First-principles data

compound	symmetry	system	method	result
ordered Li2Si0.5Ge0.5O3	Cm	-1.2% [001] uniaxial strain	rigid-ion Morse (force field)	energy relative to the unstrained cell 0.502 meV/atom; uniaxial stress, positive in tension -1.268 GPa
N2OSiTi	Cc	-1% [001] uniaxial strain	PBEsol	energy relative to the unstrained cell 0.571 meV/atom; uniaxial stress, positive in tension -1.235 GPa
InN4Sc2Y	P2/m	+0.75% (001) biaxial strain	LAK	energy relative to the unstrained cell 1.761 meV/atom; mean in-plane stress, positive in tension 3.200 GPa
AgMn6N2Zn	P4/mmm	+1% [110] uniaxial strain	SevenNet-0 (machine-learned potential)	energy relative to the unstrained cell 0.326 meV/atom; uniaxial stress, positive in tension 0.877 GPa
HfO2 (hafnium oxide)	P4_2/nmc	-1% (001) biaxial strain	PW91	energy relative to the unstrained cell 4.030 meV/atom; mean in-plane stress, positive in tension -5.852 GPa
AgCl6GaK2	Fm-3m	under biaxial strain of -1.5% in the (111) plane, other dimensions fixed	PET-OMAD-S (machine-learned potential)	energy relative to the unstrained cell 2.765 meV/atom; mean in-plane stress, positive in tension -1.231 GPa
ordered Mg0.4Zn0.6O	Imm2	-3% [100] uniaxial strain	rigid-ion Morse (force field)	energy relative to the unstrained cell 3.466 meV/atom; uniaxial stress, positive in tension -3.242 GPa
GeSi5	C2/m	+1.2% (100) biaxial strain	Tersoff (force field)	energy relative to the unstrained cell 3.221 meV/atom; mean in-plane stress, positive in tension 2.064 GPa